r²SCAN predicts that an O atom (bonded to 1 In and 2 Ga; 3.82 Å from the defect) at interstitial H (charge +1; as a hydroxyl; nearest metals Ga at 2.4 Å, Ga at 2.7 Å, Zn at 2.7 Å, Ga at 2.8 Å and Ga at 3.2 Å) in amorphous InGaZnO4 (remark: such values missed their lab check; a learned potential made the glass; includes a lasting rearrangement of the glass) has a ¹⁷O QCC (C_Q) of 5.53 MHz and an asymmetry parameter of the nuclear quadrupole interaction of 0.21.